compound  case  method  remark  result
reaction Mo(CH3NCH2)(N(CH3)2)3* → Mo(N(CH3)2)3* + CH3NCH2* on Si-terminated tetragonal MoSi2(112)  -  optB88-vdW//rev-vdW-DF2  this method puts whole depositions too far uphill  reaction energy (each species adsorbed separately) -1.64 eV
(0001)-oriented β-Si3N4 covered by NH2 and NH species at respective areal densities of 6.0 and 6.0 per nm²  etch step (*N)2(*NH)Si(OCH3) + HF(g) → (*N)2(*NH)SiF + CH3OH(g) (HF replacing OCH3), 1.50 nm² cell  rev-vdW-DF2//r²SCAN+rVV10  not checked against measurements  adsorption energy before reaction (negative if bound) -0.67 eV; reaction energy (from the separated reactants to the separated products) -0.45 eV; reaction energy (from the separated reactants to the adsorbed products, before desorption) -0.85 eV; desorption energy of the gaseous product 0.40 eV